Relaxed structures from a DFT study of interstitial Ge near the interface of HfO2/SiO2 on Si0.75Ge0.25(001) strained to Si

They can include metastable forms and reference structures, such as a clean host or a free molecule. Learned potentials proposed many of the starting structures, and made any amorphous part.

A periodic cell (Ge23H4Hf33O130Si100, charge +2), relaxed in HSE06:
290
Lattice="10.8885 0 0 0 10.8885 0 1.0626 -0.3853 38.1647" pbc="T T T"
O 2.757 2.744 0.128
O 8.392 8.177 0.159
Si 9.558 9.317 0.181
Si 1.523 1.715 0.332
Si 3.952 3.825 0.251
Si 2.029 7.05 0.263
Si 4.071 9.416 0.268
Si 7.214 7.139 0.421
Si 7.482 1.711 0.503
Si 9.187 3.507 0.504
Ge 2.79 0.041 1.549
Si 0.296 8.158 1.475
Si 5.613 2.695 1.641
Si 3.061 5.505 1.648
Si 8.56 0.026 1.674
Ge 5.581 8.253 1.677
Ge 8.332 5.42 1.806
Ge 0.087 2.724 1.878
Si 4.242 1.318 2.994
Ge 1.572 4.23 3.035
Si 9.869 6.87 2.989
Si 1.53 9.503 3.003
Ge 7.04 9.637 3.016
Si 6.912 4.035 3.14
Si 4.35 6.795 3.104
Si 9.758 1.265 3.237
Si 5.615 0.034 4.417
Ge 2.925 2.732 4.397
Si 2.928 8.183 4.382
Ge 8.401 8.165 4.386
Si 8.344 2.688 4.465
Si 0.193 5.503 4.457
Si 5.654 5.464 4.507
Si 0.274 10.818 4.505
Si 1.586 1.355 5.833
Si 6.96 1.368 5.791
Si 4.269 4.104 5.798
Si 9.726 4.092 5.798
Si 7.044 6.806 5.836
Si 1.566 6.857 5.766
Si 4.285 9.53 5.792
Si 9.749 9.514 5.81
Si 2.97 0.032 7.185
Ge 8.351 -0.002 7.159
Si 0.205 2.726 7.173
Ge 5.606 2.721 7.176
Ge 2.903 5.478 7.168
Si 8.408 5.464 7.192
Ge 11.076 8.14 7.198
Si 5.659 8.178 7.176
Si 9.734 1.367 8.541
Si 4.288 1.363 8.605
Si 1.543 4.096 8.556
Ge 6.999 4.118 8.566
Si 4.314 6.813 8.555
Si 9.724 6.789 8.616
Si 7.006 9.521 8.573
Ge 1.573 9.565 8.564
Si 5.69 0.018 9.94
Si 11.032 -0.002 9.921
Si 2.943 2.788 9.91
Ge 8.357 2.692 9.967
Si 11.096 5.436 9.957
Si 5.626 5.466 9.957
Ge 2.965 8.169 9.97
Si 8.36 8.175 9.953
Si 1.547 1.392 11.137
Si 9.702 4.109 11.294
Si 1.559 6.796 11.332
Si 6.979 6.827 11.293
Si 4.376 9.557 11.297
Si 6.996 1.33 11.405
Si 4.304 4.106 11.364
Si 9.692 9.537 11.358
Ge 2.957 0.103 12.509
Ge 11.05 2.649 12.552
Si 2.977 5.531 12.705
Ge 8.328 5.471 12.695
Si 11.093 8.171 12.679
Si 8.332 -0.036 12.802
Si 5.654 2.722 12.763
Ge 5.683 8.186 12.757
Ge 1.561 4.069 13.878
Si 1.643 9.586 13.866
Si 4.283 1.323 14.078
Si 9.761 1.306 14.065
Si 9.738 6.845 14.075
Si 6.976 4.096 14.154
Si 4.234 6.906 14.188
Ge 7.032 9.514 14.355
Si 2.634 2.497 15.228
Si 10.909 5.204 15.225
Si 0.541 0.163 15.29
Si 8.698 2.957 15.314
Si 3.252 8.763 15.348
Si 5.835 5.749 15.449
Si 5.049 10.409 15.396
Si 8.252 7.824 15.632
O 1.561 1.366 15.703
O 9.804 4.093 15.758
O 7.063 6.739 15.857
H 0.786 5.809 16.331
O 8.158 2.188 16.642
O 3.044 3.3 16.566
O 11.189 10.231 16.685
H 5.293 -0.049 16.8
O 2.469 8.643 16.806
O 5.114 5.4 16.86
O 8.897 8.065 17.116
Si 1.273 9.356 17.671
O 6.46 3.537 18.023
Si 7.847 2.711 18.146
Si 2.576 3.379 18.115
O 10.036 5.907 18.143
O 1.057 3.978 18.218
Si 5.306 4.639 18.268
Si 9.788 7.491 18.36
O 11.217 8.244 18.359
O 9.212 3.473 18.615
O 2.66 1.899 18.724
O 3.816 4.213 18.771
Si 10.491 4.485 18.797
O 1.961 10.264 18.812
O 7.449 1.496 19.102
O 5.941 5.557 19.436
Si 2.05 0.753 19.666
O 9.012 7.734 19.783
O 11.434 1.255 20.026
O 6.651 10.071 20.114
Si 7.516 0.541 20.393
O 10.7 4.718 20.365
O 9.11 0.251 20.586
O 2.912 0.576 21.01
Si 6.364 5.181 20.956
Si 10.374 1.022 21.196
O 7.804 4.53 21.24
Si 9.183 7.98 21.381
Hf 5.981 8.794 21.439
O 5.258 4.157 21.584
O 6.352 6.653 21.654
O 7.055 1.205 21.78
O 3.232 5.76 21.823
O 10.34 8.944 21.764
O 10.015 2.406 22.04
Hf 9.692 4.456 21.977
O 4.141 8.229 22.05
O 9.303 6.568 22.227
O 7.832 8.549 22.186
O 2.831 3.149 22.319
Si 3.868 4.368 22.345
O 1.544 7.708 22.299
O 11.033 0.277 22.477
Si 3.001 7.187 22.525
O 5.404 10.254 22.722
Hf 3.115 1.038 22.919
O 11.257 4.804 23.298
Hf 0.686 9.237 23.275
O 2.581 9.963 23.435
Hf 7.554 6.627 23.473
Hf 6.561 0.847 23.667
O 4.871 1.934 23.72
O 1.567 1.823 23.872
O 3.824 4.594 24.002
O 6.449 5.002 23.985
Hf 10.418 1.546 24.085
O 8.834 4.861 24.096
O 8.387 1.986 24.152
O 3.327 7.204 24.2
O 5.861 7.599 24.203
Hf 1.825 3.832 24.32
Hf 4.43 9.187 24.267
O 11.443 7.83 24.808
Hf 10.406 6.034 24.868
O 8.705 7.436 24.93
O 10.623 10.618 24.88
O 6.199 10.153 25.041
Hf 5.019 5.914 25.142
O 3.692 0.337 25.223
Hf 7.484 3.605 25.166
O 10.982 3.064 25.405
O 1.352 5.484 25.605
O 6.553 1.675 25.677
Hf 4.516 2.193 25.847
O 2.691 3.011 26.044
O 5.567 4.008 26.099
Hf 2.135 7.317 26.151
O 3.687 8.774 26.17
O 6.675 6.271 26.488
O 3.733 6.024 26.666
O 8.594 9.764 26.665
O 9.763 5.993 26.75
Hf 6.816 -0.244 26.892
Hf 8.281 7.578 26.92
Hf 10.512 10.431 26.924
O 1.438 0.776 27.018
O 1.261 9.121 27.019
Hf 3.005 10.474 27.047
O 7.963 3.749 27.07
O 9.912 1.456 27.197
Hf 0.916 2.714 27.292
O 4.665 0.914 27.506
O 6.492 8.824 27.713
Hf 6.486 4.918 28.044
O 1.906 6.889 28.216
O 9.959 7.926 28.166
O 7.237 1.134 28.334
O 10.365 3.909 28.36
Hf 8.849 2.495 28.521
O 2.217 3.782 28.477
O 4.88 3.684 28.64
Hf 3.355 5.468 28.636
O 8.009 6.161 28.701
Hf 9.941 5.86 28.872
O 5.193 6.4 29.005
O 2.758 9.7 29.013
O 10.602 10.322 29.017
Hf 0.816 8.509 29.107
Hf 5.568 1.875 29.337
O 0.901 1.865 29.529
Hf 5.762 8.332 29.533
O 7.266 3.451 29.567
O 5.375 10.47 29.798
O 3.713 1.499 30.072
Hf 2.341 2.965 30.347
O 11.036 6.943 30.273
O 9.235 1.858 30.427
O 2.868 5.107 30.535
O 7.377 8.224 30.526
Hf 10.872 0.482 30.716
Hf 3.579 10.351 30.659
O 9.516 4.624 30.933
O 0.912 9.356 31.024
O 4.405 8.472 31.058
O 5.844 2.467 31.418
Hf 7.906 3.221 31.53
O 1.93 0.837 31.767
O 1.052 3.68 31.829
Si 10.571 4.487 32.127
Si 7.711 8.423 32.085
O 3.503 3.389 32.222
O 7.079 4.903 32.277
Hf 11.156 7.858 32.251
O 9.88 0.088 32.434
O 2.388 7.205 32.419
O 9.167 7.869 32.382
O 7.452 9.964 32.481
Hf 2.496 5.179 32.588
Si 4.811 2.587 32.669
O 7.825 1.721 32.833
O 11.223 5.807 32.776
O 6.513 7.595 32.908
O 3.212 9.834 32.866
Si 8.415 0.249 33.067
Si 2.724 0.461 33.145
O 4.222 1.13 33.095
O 4.74 5.951 33.116
Hf 4.053 7.952 33.088
Si 6.381 5.953 33.236
O 9.782 3.589 33.27
O 5.404 3.289 34.032
O 11.245 8.717 34.072
O 1.892 0.762 34.469
O 2.428 5.185 34.572
O 8.288 0.054 34.705
O 7.208 5.88 34.67
Si 9.98 3.424 34.895
O 3.439 7.603 34.981
O 11.49 2.872 35.279
O 9.316 7.498 35.411
O 8.788 2.506 35.487
Si 5.082 2.739 35.528
O 9.617 4.893 35.496
Si 10.828 8.16 35.497
Si 1.925 1.919 35.594
O 3.465 2.478 35.553
Si 8.535 6.11 35.556
Si 2.465 6.441 35.571
Si 7.811 1.212 35.699
O 6.202 1.548 35.704
O 11.86 6.995 35.92
O 5.4 3.722 36.822
O 10.863 9.239 36.762
O 1.789 1.229 37.068
O 2.872 5.85 37.052
O 7.925 6.068 37.117
O 8.127 0.723 37.217
H 5.798 9.612 37.241
H 10.8 3.55 37.371
O 4.072 7.888 37.981
Ge 7.909 4.012 38.095

A periodic cell (Ge23H4Hf33O130Si100, charge +1, net moment 1 μB), relaxed in HSE06:
290
Lattice="10.8885 0 0 0 10.8885 0 1.0626 -0.3853 38.1647" pbc="T T T"
O 2.862 2.702 0.061
O 8.306 8.137 0.113
Si 9.458 9.286 0.216
Si 4.016 3.813 0.33
Si 4.042 9.43 0.339
Si 1.586 1.72 0.352
Si 7.213 6.986 0.413
Si 1.949 7.093 0.352
Si 7.498 1.796 0.517
Si 9.133 3.556 0.515
Si 0.192 8.148 1.537
Ge 2.803 0.067 1.612
Ge 5.57 8.167 1.634
Si 8.497 0.045 1.663
Si 5.679 2.757 1.656
Ge 8.292 5.381 1.747
Si 3.037 5.506 1.656
Ge 0.063 2.749 1.784
Si 4.278 1.38 2.987
Ge 1.529 4.212 3.035
Si 9.781 6.782 2.991
Si 1.501 9.506 3.007
Ge 6.997 9.607 2.986
Si 4.324 6.793 3.123
Si 9.76 1.283 3.191
Si 6.906 4.094 3.161
Si 5.597 0.033 4.397
Ge 2.912 2.742 4.389
Si 8.338 2.706 4.438
Si 2.899 8.184 4.387
Ge 8.377 8.157 4.368
Si 0.17 5.504 4.465
Si 5.633 5.467 4.535
Si 0.239 10.835 4.495
Si 1.571 1.361 5.824
Si 6.963 1.364 5.764
Si 4.242 4.106 5.808
Si 9.711 4.089 5.801
Si 1.548 6.847 5.771
Si 7.021 6.826 5.843
Si 4.267 9.54 5.784
Si 9.72 9.514 5.792
Ge 8.339 0.002 7.15
Si 2.95 0.037 7.178
Ge 5.598 2.713 7.156
Si 11.08 2.728 7.173
Ge 2.888 5.481 7.178
Si 8.389 5.468 7.186
Ge 11.053 8.144 7.183
Si 5.639 8.192 7.179
Si 9.721 1.368 8.537
Si 4.278 1.365 8.595
Si 1.526 4.099 8.559
Ge 6.981 4.116 8.554
Si 4.3 6.819 8.557
Si 9.707 6.793 8.609
Si 6.992 9.533 8.571
Ge 1.553 9.565 8.553
Si 5.676 0.025 9.939
Si 11.019 -0.001 9.917
Si 2.933 2.79 9.904
Si 8.345 8.181 9.946
Ge 8.343 2.696 9.959
Si 11.08 5.443 9.955
Si 5.613 5.466 9.95
Ge 2.947 8.174 9.965
Si 1.537 1.393 11.13
Si 9.688 4.112 11.289
Si 1.545 6.802 11.331
Si 6.968 6.828 11.286
Si 4.361 9.56 11.293
Si 6.984 1.338 11.402
Si 4.292 4.11 11.36
Si 9.679 9.54 11.354
Ge 2.945 0.107 12.506
Ge 11.041 2.653 12.544
Si 2.966 5.535 12.702
Ge 8.317 5.476 12.689
Si 11.08 8.177 12.678
Si 8.321 -0.03 12.798
Si 5.643 2.728 12.76
Ge 5.671 8.188 12.75
Ge 1.55 4.071 13.876
Si 1.632 9.591 13.868
Si 4.273 1.327 14.074
Si 9.753 1.312 14.062
Si 9.726 6.849 14.073
Si 6.968 4.101 14.15
Si 4.226 6.907 14.186
Ge 7.022 9.518 14.349
Si 2.626 2.499 15.224
Si 10.898 5.207 15.219
Si 0.535 0.172 15.29
Si 8.692 2.965 15.308
Si 3.246 8.765 15.341
Si 5.832 5.753 15.445
Si 5.039 10.412 15.39
Si 8.241 7.829 15.628
O 1.553 1.373 15.72
O 9.794 4.099 15.771
O 7.053 6.746 15.875
H 0.771 5.812 16.33
O 8.154 2.199 16.645
O 3.048 3.3 16.568
O 11.184 10.243 16.694
H 5.277 -0.049 16.798
O 2.466 8.647 16.81
O 5.119 5.393 16.864
O 8.889 8.066 17.12
Si 1.27 9.361 17.665
Si 7.854 2.713 18.147
Si 2.581 3.381 18.111
O 6.463 3.534 18.059
O 1.062 3.98 18.225
O 10.035 5.912 18.16
Si 5.307 4.641 18.27
Si 9.786 7.498 18.356
O 11.214 8.252 18.365
O 9.217 3.473 18.628
O 2.663 1.904 18.732
O 3.818 4.213 18.778
Si 10.496 4.487 18.796
O 1.958 10.263 18.819
O 7.47 1.49 19.105
O 5.938 5.565 19.443
Si 2.053 0.753 19.663
O 9.017 7.742 19.791
O 11.438 1.257 20.036
O 6.661 10.071 20.124
Si 7.527 0.543 20.396
O 10.709 4.714 20.37
O 9.116 0.247 20.61
O 2.915 0.577 21.012
Si 6.371 5.182 20.956
Si 10.383 1.022 21.207
O 7.812 4.533 21.246
Si 9.192 7.98 21.385
Hf 5.993 8.789 21.441
O 5.268 4.157 21.591
O 6.362 6.652 21.662
O 7.058 1.211 21.782
O 3.241 5.761 21.831
O 10.347 8.942 21.782
Hf 9.703 4.456 21.976
O 10.026 2.405 22.053
O 4.152 8.229 22.06
O 9.313 6.568 22.232
O 7.84 8.547 22.195
O 2.84 3.151 22.325
Si 3.879 4.368 22.349
O 1.554 7.708 22.311
O 11.046 0.278 22.487
Si 3.011 7.188 22.534
O 5.417 10.25 22.727
Hf 3.123 1.037 22.916
O 11.269 4.803 23.304
Hf 0.697 9.238 23.286
O 2.594 9.964 23.441
Hf 7.566 6.624 23.477
Hf 6.571 0.845 23.667
O 4.879 1.928 23.723
O 1.581 1.821 23.879
O 3.836 4.593 24.006
O 6.461 5 23.989
Hf 10.432 1.544 24.096
O 8.846 4.86 24.105
O 8.4 1.98 24.158
O 3.34 7.203 24.208
O 5.873 7.596 24.212
Hf 1.837 3.831 24.325
Hf 4.443 9.186 24.274
O 11.457 7.831 24.82
Hf 10.42 6.033 24.874
O 8.72 7.435 24.934
O 10.641 10.616 24.892
O 6.216 10.15 25.044
Hf 5.033 5.912 25.148
O 3.708 0.33 25.234
Hf 7.496 3.603 25.169
O 10.998 3.064 25.413
O 1.367 5.483 25.61
O 6.565 1.673 25.678
Hf 4.528 2.188 25.851
O 2.705 3.01 26.05
O 5.581 4.005 26.101
Hf 2.148 7.314 26.164
O 3.702 8.77 26.179
O 6.693 6.267 26.49
O 3.747 6.022 26.673
O 8.612 9.764 26.671
O 9.783 5.996 26.758
Hf 6.832 -0.245 26.894
Hf 8.301 7.575 26.926
Hf 10.53 10.428 26.939
O 1.457 0.774 27.027
O 1.278 9.12 27.032
O 7.983 3.748 27.069
Hf 3.022 10.47 27.059
O 9.932 1.455 27.2
Hf 0.935 2.713 27.301
O 4.684 0.911 27.51
O 6.51 8.822 27.711
Hf 6.506 4.916 28.048
O 1.925 6.89 28.227
O 9.975 7.928 28.177
O 7.258 1.135 28.332
O 10.384 3.91 28.361
Hf 8.871 2.494 28.526
O 2.236 3.78 28.485
O 4.9 3.686 28.64
Hf 3.374 5.467 28.646
O 8.026 6.163 28.705
Hf 9.96 5.859 28.888
O 5.215 6.399 29.006
O 2.769 9.703 29.029
O 10.619 10.325 29.031
Hf 0.828 8.509 29.129
Hf 5.592 1.88 29.341
O 0.917 1.862 29.538
Hf 5.789 8.329 29.534
O 7.289 3.452 29.563
O 5.404 10.471 29.797
O 3.735 1.5 30.068
O 11.056 6.939 30.281
O 9.255 1.858 30.427
Hf 2.358 2.96 30.356
O 2.891 5.105 30.543
O 7.401 8.223 30.532
Hf 10.887 0.48 30.74
Hf 3.611 10.358 30.663
O 9.544 4.629 30.928
O 4.43 8.468 31.048
O 0.908 9.356 31.047
O 5.856 2.484 31.407
Hf 7.93 3.225 31.535
O 1.953 0.84 31.77
O 1.072 3.678 31.832
Si 10.588 4.48 32.135
Si 7.733 8.428 32.092
O 3.516 3.388 32.23
O 7.085 4.917 32.227
Hf 11.174 7.856 32.287
O 2.415 7.202 32.411
O 9.19 7.876 32.383
O 9.885 0.106 32.459
O 7.468 9.966 32.481
Hf 2.509 5.177 32.598
Si 4.833 2.593 32.669
O 7.817 1.721 32.812
O 11.248 5.8 32.779
O 3.245 9.836 32.844
O 6.537 7.596 32.913
Si 8.412 0.26 33.09
Si 2.756 0.46 33.147
O 4.255 1.129 33.081
O 4.77 5.954 33.126
Hf 4.083 7.949 33.074
Si 6.416 5.948 33.226
O 9.795 3.572 33.258
O 5.424 3.302 34.027
O 11.268 8.666 34.114
O 1.935 0.738 34.475
O 2.458 5.225 34.583
O 7.272 5.829 34.631
O 8.242 0.073 34.716
Si 10.003 3.403 34.902
O 3.443 7.653 34.967
O 11.515 2.837 35.255
O 9.335 7.448 35.419
O 3.468 2.513 35.517
O 8.791 2.506 35.451
Si 5.079 2.753 35.524
O 9.695 4.887 35.463
Si 1.946 1.897 35.608
Si 8.569 6.048 35.594
Si 2.479 6.488 35.569
Si 10.823 8.136 35.553
Si 7.812 1.238 35.738
O 6.196 1.592 35.742
O 1.005 6.995 35.994
O 5.375 3.817 36.804
O 10.829 9.218 36.793
Ge 5.353 5.946 36.879
O 3.026 5.908 37.036
O 1.864 1.203 37.065
O 7.869 5.988 37.083
O 8.124 0.761 37.237
H 5.733 9.587 37.268
H 10.684 3.599 37.357
O 3.946 7.972 38.029

A periodic cell (Ge23H4Hf33O130Si100, charge +1, net moment 1 μB), relaxed in HSE06:
290
Lattice="10.8885 0 0 0 10.8885 0 1.0626 -0.3853 38.1647" pbc="T T T"
O 2.797 2.752 0.075
Si 3.943 3.877 0.082
O 8.355 8.211 0.157
Si 9.53 9.331 0.187
Si 1.548 1.723 0.319
Si 1.995 7.076 0.288
Si 4.074 9.42 0.294
Si 7.261 7.058 0.388
Si 7.489 1.828 0.499
Si 9.124 3.592 0.501
Ge 5.487 5.231 1.286
Si 0.261 8.171 1.509
Ge 2.814 0.073 1.557
Si 8.526 0.082 1.638
Si 5.68 2.72 1.726
Si 2.952 5.529 1.741
Ge 5.607 8.246 1.659
Ge 10.934 2.755 1.77
Ge 8.354 5.424 1.772
Si 4.251 1.366 3.009
Si 9.838 6.84 3.004
Si 1.521 9.543 3.001
Ge 7.047 9.654 3.007
Ge 1.507 4.178 3.072
Si 9.777 1.293 3.201
Si 6.987 4.074 3.232
Si 4.308 6.866 3.164
Si 5.621 0.058 4.412
Ge 2.921 2.746 4.422
Ge 8.409 8.186 4.385
Si 2.896 8.269 4.44
Si 0.265 -0.035 4.499
Si 8.418 2.696 4.512
Si 0.194 5.534 4.483
Si 5.651 5.491 4.539
Si 6.979 1.385 5.793
Si 4.262 4.129 5.819
Si 9.754 4.124 5.847
Si 1.572 6.876 5.792
Si 9.748 9.541 5.811
Si 4.299 9.583 5.825
Si 1.579 1.374 5.852
Si 7.042 6.85 5.854
Ge 8.359 0.019 7.171
Si 2.969 0.067 7.211
Ge 5.616 2.741 7.175
Si 0.221 2.75 7.209
Ge 2.912 5.505 7.194
Si 8.404 5.494 7.207
Si 5.663 8.212 7.201
Ge 11.07 8.165 7.205
Si 4.297 1.396 8.62
Si 9.737 1.389 8.559
Si 1.555 4.124 8.583
Ge 6.999 4.139 8.575
Si 4.322 6.839 8.576
Si 9.723 6.816 8.63
Ge 1.573 9.583 8.575
Si 7.014 9.55 8.593
Si 11.036 0.018 9.935
Si 2.956 2.816 9.932
Si 5.694 0.045 9.954
Ge 8.357 2.715 9.978
Si 5.631 5.486 9.972
Si 11.097 5.463 9.971
Ge 2.966 8.191 9.984
Si 8.363 8.2 9.969
Si 1.555 1.413 11.147
Si 9.704 4.131 11.305
Si 1.561 6.819 11.347
Si 6.985 6.847 11.307
Si 4.379 9.579 11.308
Si 6.999 1.355 11.421
Si 4.312 4.131 11.385
Si 9.696 9.559 11.374
Ge 2.961 0.124 12.52
Ge 11.055 2.67 12.559
Ge 8.333 5.491 12.707
Si 2.978 5.552 12.72
Si 11.094 8.192 12.695
Si 8.334 -0.014 12.815
Si 5.659 2.744 12.781
Ge 5.685 8.207 12.766
Ge 1.562 4.087 13.892
Si 1.648 9.606 13.878
Si 4.287 1.341 14.091
Si 9.767 1.327 14.075
Si 9.741 6.863 14.089
Si 6.983 4.116 14.167
Si 4.238 6.925 14.198
Ge 7.034 9.535 14.367
Si 2.635 2.511 15.237
Si 10.912 5.221 15.239
Si 0.545 0.181 15.3
Si 8.704 2.976 15.323
Si 3.257 8.779 15.355
Si 5.051 10.426 15.41
Si 5.839 5.766 15.457
Si 8.25 7.841 15.639
O 1.562 1.383 15.726
O 9.807 4.11 15.781
O 7.06 6.76 15.88
H 0.787 5.826 16.347
O 8.16 2.201 16.649
O 3.052 3.312 16.578
O 11.19 10.245 16.696
H 5.29 -0.033 16.816
O 2.469 8.649 16.814
O 5.117 5.406 16.868
O 8.899 8.078 17.126
Si 1.274 9.363 17.674
O 6.458 3.538 18.04
Si 2.579 3.387 18.123
Si 7.848 2.716 18.153
O 1.058 3.983 18.227
O 10.037 5.914 18.153
Si 5.306 4.645 18.273
Si 9.789 7.499 18.364
O 11.218 8.253 18.369
O 9.211 3.478 18.627
O 2.665 1.908 18.735
O 3.816 4.223 18.783
Si 10.492 4.491 18.802
O 1.965 10.268 18.817
O 7.453 1.494 19.105
O 5.943 5.565 19.441
Si 2.055 0.756 19.669
O 9.01 7.738 19.788
O 11.439 1.257 20.031
O 6.656 10.065 20.114
Si 7.521 0.535 20.391
O 10.703 4.721 20.371
O 9.115 0.246 20.584
O 2.919 0.572 21.012
Si 6.368 5.179 20.958
Si 10.377 1.018 21.198
O 7.807 4.523 21.238
Si 9.182 7.976 21.385
Hf 5.984 8.788 21.439
O 5.26 4.153 21.581
O 6.36 6.65 21.657
O 7.06 1.197 21.78
O 3.232 5.752 21.819
O 10.341 8.937 21.768
O 10.018 2.4 22.042
Hf 9.694 4.45 21.98
O 4.144 8.219 22.04
O 9.301 6.563 22.226
O 7.833 8.548 22.192
O 2.835 3.141 22.318
Si 3.87 4.361 22.341
O 1.546 7.7 22.296
O 11.034 0.269 22.477
Si 3.003 7.18 22.521
O 5.401 10.247 22.72
Hf 3.121 1.027 22.923
O 11.262 4.798 23.297
Hf 0.688 9.227 23.278
O 2.583 9.951 23.43
Hf 7.558 6.622 23.478
Hf 6.565 0.836 23.667
O 4.876 1.925 23.717
O 1.57 1.812 23.868
O 3.826 4.589 23.997
O 6.453 4.994 23.977
Hf 10.422 1.533 24.09
O 8.391 1.973 24.148
O 8.838 4.852 24.094
O 3.332 7.198 24.194
O 5.864 7.592 24.203
Hf 1.828 3.821 24.318
Hf 4.431 9.179 24.269
O 11.448 7.817 24.807
Hf 10.41 6.022 24.874
O 8.714 7.427 24.931
O 10.627 10.602 24.875
O 6.208 10.14 25.035
Hf 5.024 5.903 25.14
O 3.699 0.32 25.214
Hf 7.484 3.594 25.162
O 10.987 3.055 25.4
O 1.36 5.472 25.604
O 6.558 1.662 25.671
Hf 4.52 2.178 25.844
O 2.696 2.995 26.035
O 5.57 3.993 26.085
Hf 2.142 7.303 26.154
O 3.694 8.762 26.171
O 6.684 6.251 26.478
O 3.74 6.013 26.661
O 8.601 9.749 26.661
O 9.769 5.978 26.752
Hf 6.821 -0.265 26.89
Hf 8.288 7.562 26.925
Hf 10.518 10.416 26.926
O 1.443 0.761 27.003
O 1.266 9.106 27.017
O 7.97 3.736 27.059
Hf 3.007 10.457 27.052
O 9.915 1.442 27.182
Hf 0.92 2.699 27.291
O 4.672 0.892 27.493
O 6.501 8.803 27.705
Hf 6.494 4.902 28.043
O 1.923 6.883 28.213
O 9.96 7.909 28.169
O 7.247 1.118 28.321
O 10.37 3.894 28.348
Hf 8.857 2.48 28.518
O 2.221 3.772 28.462
O 4.886 3.669 28.622
Hf 3.363 5.456 28.639
O 8.008 6.155 28.698
Hf 9.941 5.838 28.885
O 5.204 6.382 28.999
O 2.754 9.694 29.017
O 10.604 10.307 29.009
Hf 0.814 8.489 29.113
Hf 5.574 1.859 29.32
O 0.897 1.847 29.505
Hf 5.778 8.314 29.535
O 7.279 3.442 29.551
O 5.389 10.454 29.78
O 3.712 1.482 30.044
Hf 2.336 2.947 30.331
O 11.05 6.912 30.262
O 9.241 1.842 30.415
O 2.869 5.09 30.526
O 7.393 8.225 30.526
Hf 10.871 0.46 30.717
Hf 3.599 10.338 30.657
O 9.527 4.615 30.905
O 4.418 8.456 31.043
O 0.885 9.329 31.024
O 5.848 2.431 31.369
Hf 7.914 3.2 31.533
O 1.918 0.805 31.74
O 1.053 3.651 31.813
Si 10.573 4.463 32.111
Si 7.72 8.396 32.093
O 3.496 3.354 32.18
O 7.075 4.881 32.247
Hf 11.163 7.832 32.27
O 9.876 0.077 32.431
O 2.402 7.172 32.409
O 9.176 7.833 32.369
O 7.461 9.929 32.512
Si 4.802 2.538 32.607
Hf 2.504 5.149 32.598
O 7.807 1.686 32.804
O 11.237 5.776 32.763
O 3.193 9.791 32.839
O 6.51 7.563 32.89
O 4.21 1.075 33.014
Si 8.415 0.23 33.087
Si 2.705 0.416 33.122
O 4.747 5.919 33.108
Hf 4.067 7.917 33.087
O 9.767 3.555 33.227
Si 6.394 5.919 33.237
O 5.404 3.243 33.946
O 11.252 8.694 34.072
O 1.87 0.708 34.442
O 2.445 5.178 34.577
O 7.229 5.85 34.648
O 8.294 0.061 34.721
Si 9.966 3.412 34.874
O 3.457 7.586 34.973
O 11.475 2.827 35.238
O 3.444 2.435 35.45
O 8.758 2.517 35.438
Si 5.06 2.697 35.436
O 9.661 4.898 35.423
O 9.327 7.471 35.385
Si 10.822 8.14 35.505
O 6.17 1.51 35.636
Si 1.907 1.878 35.562
Si 8.541 6.074 35.582
Si 2.479 6.432 35.584
Si 7.792 1.234 35.701
O 11.879 6.99 35.918
O 5.347 3.731 36.667
O 10.865 9.225 36.76
O 1.825 1.208 37.042
O 2.892 5.86 37.07
O 7.952 6.054 37.098
O 8.072 0.81 37.235
H 5.782 9.602 37.249
H 10.681 3.654 37.354
O 4.048 7.905 38.019
